Crystal  Symmetry  System  Functional  Remark  Result
AcMnTeO6  #162  -  BEEF-vdW  not the ground state  largest spin moment on one atom 2.870 μB; energy relative to the P312 order 116.4 meV/atom
LuCoGaO4  #8  at a pressure of 3 GPa  HSE06 hybrid DFT  -  largest spin moment on one atom 2.608 μB
scheelite-type cerium(III) vanadate  -  -  SOGGA  -  largest spin moment on one atom 0.703 μB
orthorhombic perovskite ScVO3  -  uniaxial strain ∥ [010]: -0.5%  r2SCAN+D3(BJ)-ATM  -  largest spin moment on one atom 1.590 μB